First-principles data

* Hf$_2$Mo$_2$C$_3$ (C2/m), (1 0 1) slab: r2SCAN E$_{vac}$ − E$_F$ 3.8 eV
* Pd$_5$Te$_2$ (C2/m), (0 0 1) slab: r2SCAN E$_{vac}$ − E$_F$ 4.9 eV
* SmRh (Pm$\bar{3}$m), (1 1 1) slab: r2SCAN E$_{vac}$ − E$_F$ 3.1 eV
* YPt2Si (Pnma), (211) surface: r2SCAN E$_{vac}$ − E$_F$ 4.1 eV
* MgCuSb (Pnma), (1 0 1) slab: r2SCAN E$_{vac}$ − E$_F$ 3.4 eV
* Pd$_2$Ge (Pnma), (0 0 1) slab: r2SCAN E$_{vac}$ − E$_F$ 4.6 eV
* Ti2HgN (P63/mmc), (0001) surface: r2SCAN E$_{vac}$ − E$_F$ 4.0 eV
* Rh$_2$Pt$_7$ (C2/m), (3 1 0) slab: r²SCAN+rVV10 E$_{vac}$ − E$_F$ 5.6 eV
* Sc$_7$Rh$_2$Se$_2$ (Imm2), (0 1 0) slab: r2SCAN E$_{vac}$ − E$_F$ 3.6 eV
* Y$_4$AsS$_2$ (Cmcm), (0 1 2) slab: r2SCAN E$_{vac}$ − E$_F$ 3.5 eV
* Sc$_3$PS$_2$ (Immm), (0 1 0) slab: r2SCAN E$_{vac}$ − E$_F$ 3.0 eV
* NiAs-type ScTe (P6$_3$/mmc), (10$\bar{1}$2) slab: r2SCAN E$_{vac}$ − E$_F$ 3.1 eV
* LaY2Ge4 (Immm), (112) surface: r2SCAN E$_{vac}$ − E$_F$ 3.7 eV
* Mn$_6$Fe$_7$ (R$\bar{3}$m), (10$\bar{1}$4) slab: r2SCAN E$_{vac}$ − E$_F$ 4.1 eV
* Heusler Co2TiAl (Fm-3m), (210) surface: r2SCAN E$_{vac}$ − E$_F$ 4.1 eV
* RbBi2 (Fd-3m), (110) surface: r²SCAN+rVV10 E$_{vac}$ − E$_F$ 3.2 eV
* TiW$_8$ (I4/mmm), (2 1 0) slab: r2SCAN E$_{vac}$ − E$_F$ 4.2 eV
* C15 CaPt2 (Fd-3m), (331) surface: r2SCAN E$_{vac}$ − E$_F$ 3.4 eV
* Hf$_4$Al$_5$ (I4/mmm), (1 0 0) slab: r2SCAN E$_{vac}$ − E$_F$ 3.6 eV
* Hf3Si2 (P4/mbm), (111) surface: r²SCAN+rVV10 E$_{vac}$ − E$_F$ 4.3 eV
* Sc$_3$Co$_2$Ge$_3$ (Cmcm), (0 1 0) slab: r²SCAN+rVV10 E$_{vac}$ − E$_F$ 3.5 eV
* LaNi5Ge2 (Immm), (011) surface, no spin: r2SCAN E$_{vac}$ − E$_F$ 2.8 eV
* Hf$_2$NiAs (P2$_1$/m), (0 1 2) slab, no spin: r²SCAN+rVV10 E$_{vac}$ − E$_F$ 3.9 eV
* TaMo$_3$ (Immm), (1 1 4) slab: r2SCAN E$_{vac}$ − E$_F$ 4.2 eV
* Nb$_2$CuSi$_2$ (P4/mbm), (2 1 0) slab: r2SCAN E$_{vac}$ − E$_F$ 3.9 eV
* InZr3N2 (P63/mmc), (10-12) surface: r2SCAN E$_{vac}$ − E$_F$ 3.3 eV
* CuAl2-type Zr$_2$Ni, (1 1 2) slab, no spin: r2SCAN E$_{vac}$ − E$_F$ 3.6 eV
* Sr$_2$Cd$_6$In (P$\bar{3}$m1), (10$\bar{1}$0) slab: r2SCAN E$_{vac}$ − E$_F$ 2.9 eV
* Mn$_3$CrSe$_6$ (R$\bar{3}$), (11$\bar{2}$6) slab: r2SCAN E$_{vac}$ − E$_F$ 5.2 eV
* NiIr$_3$ (I4/mmm), (2 1 3) slab: r²SCAN+rVV10 E$_{vac}$ − E$_F$ 5.2 eV
* Rh$_6$In$_2$Si (Fm$\bar{3}$m), (1 1 1) slab: r2SCAN E$_{vac}$ − E$_F$ 4.8 eV
* Y$_2$CuGe$_3$ (Fmmm), (1 1 0) slab: r²SCAN+rVV10 E$_{vac}$ − E$_F$ 4.0 eV